{"formula": "AlGa3N2P2", "sg": "Pm, no. 6", "xc": "HSE06 hybrid DFT", "theoretical minimum direct band gap [eV]": 1.171, "median energy of optical transitions [eV]": 6.238}
{"formula": "intermetallic Nb2Fe2In", "sg": "P4/mbm, no. 127", "xc": "DFT (PBEsol)", "theoretical density [g/cm^3]": 9.164, "mean NN distance [Å]": 2.589, "a-axis length [Å]": 7.066, "c lattice constant [Å]": 2.993, "average of the 6 shortest interatomic distances from the Nb site [Å]": 2.562}
{"formula": "ST12 Ge", "case": "+1% (001) biaxial strain", "xc": "Tersoff (force field)", "ΔE vs. the undeformed cell [meV per atom]": 1.445, "average in-plane normal stress (+ tensile, − compressive) [GPa]": 1.056}
{"formula": "Ti3GeN2", "sg": "P63/mmc, no. 194", "case": "(11-20) in-plane biaxial strain of -2.25%, no out-of-plane cell relaxation", "xc": "r2SCAN meta-GGA", "average DOS within approximately ±0.4 eV of the Fermi level [states/eV per atom]": 0.410, "ΔE vs. the undeformed cell [meV per atom]": 20.14, "average in-plane normal stress (+ tensile, − compressive) [GPa]": -12.88}
{"formula": "TaSn2Al3Ca3O14", "sg": "P321, no. 150", "xc": "HSE06 hybrid DFT", "ΔEf [eV/atom]": -2.70}
{"formula": "Ga3InBAs5", "sg": "R3m, no. 160", "case": "pressurized to 8 GPa", "xc": "rVV10", "average DOS within approximately ±0.2 eV of the Fermi level [states/eV per atom]": 0.034}
{"formula": "Sn6H14O5", "sg": "C2, no. 5", "case": "pressurized to 3 GPa", "xc": "rVV10", "average volume per atom [Å3/atom]": 12.1}
{"formula": "Hg4MgSeTe4", "sg": "Imm2, no. 44", "xc": "r²SCAN+rVV10", "ΔEf [eV/atom]": -0.36}
{"formula": "barium silver antimonide (Ba3Ag2Sb4)", "sg": "C2/m, no. 12", "case": "+4.5% shear, axes [001] and [010]", "xc": "r2SCAN meta-GGA", "theoretical energy gap [eV]": 0.00}
{"formula": "Li3ScAs2", "sg": "P-3m1", "xc": "r2SCAN meta-GGA", "average volume per atom [Å3/atom]": 16.0}
{"formula": "lutetium carbide (Lu2C)", "sg": "R-3m, no. 166", "case": "in the unit cell of Y2C", "xc": "CHGNet 0.3.0 (machine-learned potential)", "B0 [GPa]": 25}
{"formula": "intermetallic SnZn3", "sg": "Pm-3m, no. 221", "xc": "DFT-LDA", "lowest zone-centre optic mode frequency (negative when imaginary) [cm⁻¹]": 32.02}
{"formula": "AlGa5Sb3As3", "sg": "P3m1, no. 156", "xc": "revPBE0", "average volume per atom [Å3/atom]": 26.2}
{"formula": "intermetallic Ti3MoAl2", "sg": "Cmmm, no. 65", "xc": "DFT (PBEsol)", "B0 [GPa]": 141}
{"formula": "Sc3InSe3S3", "sg": "R3", "xc": "MACE-MPA-0 (machine-learned potential)", "average volume per atom [Å3/atom]": 23.2}
{"formula": "Pd4In2SnSb", "sg": "Pm", "xc": "HSE06 hybrid DFT", "average DOS within approximately ±0.2 eV of the Fermi level [states/eV per atom]": 0.237}
{"formula": "hafnium niobium iron germanide (Hf2NbFe4Ge4)", "sg": "Immm, no. 71", "xc": "r2SCAN meta-GGA", "average DOS within approximately ±0.4 eV of the Fermi level [states/eV per atom]": 0.554, "electron spin polarization in an energy window around EF [%]": -34.40, "maximum site-projected spin moment [μB]": 2.230}
{"formula": "Ni7Ge2Si2", "sg": "P3m1, no. 156", "case": "pressurized to 9 GPa", "xc": "r2SCAN meta-GGA", "average volume per atom [Å3/atom]": 11.2}
{"formula": "uranium platinum carbide (U2PtC2)", "sg": "I4/mmm, no. 139", "xc": "DFT-LDA", "average DOS within approximately ±0.2 eV of the Fermi level [states/eV per atom]": 1.834, "electron spin polarization in an energy window around EF [%]": 59.13, "maximum site-projected spin moment [μB]": 0.778}
{"formula": "nickel silicide (Ni2Si)", "sg": "Pnma, no. 62", "case": "uniaxial strain ε = +2% along [010]", "xc": "DFT (PBEsol)", "average DOS within approximately ±0.4 eV of the Fermi level [states/eV per atom]": 0.428, "ΔE vs. the undeformed cell [meV per atom]": 3.263, "longitudinal stress in uniaxial tension (+) or compression (−) [GPa]": 4.943}
{"formula": "cadmium scandium tin oxide (CdSc2SnO6)", "sg": "R3, no. 146", "case": "uniaxial strain ε = +0.5% along [0001]", "xc": "HSE06 hybrid DFT", "theoretical minimum direct band gap [eV]": 4.281, "median energy of optical transitions [eV]": 9.433}
{"formula": "Fe2Mo", "sg": "P63/mmc", "case": "+1.5% biaxial strain in the (11-20) plane, other dimensions held", "xc": "DFT (PBEsol)", "remark": "doubtful", "average DOS within approximately ±0.4 eV of the Fermi level [states/eV per atom]": 1.224, "electron spin polarization in an energy window around EF [%]": 9.63, "maximum site-projected spin moment [μB]": 1.136, "ΔE vs. the undeformed cell [meV per atom]": 9.420, "average in-plane normal stress (+ tensile, − compressive) [GPa]": 8.651}
{"formula": "scandium vanadium tantalum oxide (ScVTa2O8)", "sg": "P2, no. 3", "xc": "HSE06+BSE", "binding energy of the first direct exciton [eV]": 2.763}
{"formula": "Lu2GeSe", "sg": "R-3m", "xc": "PET-OMat-S (machine-learned potential)", "arithmetic mean of the Voigt and Reuss shear moduli [GPa]": 42.66, "VRH Young's modulus [GPa]": 105.6, "second-order elastic constant C11 [GPa]": 113.7, "second-order elastic constant C12 [GPa]": 38.52, "second-order elastic constant C13 [GPa]": 44.31, "second-order elastic constant C33 [GPa]": 123.0}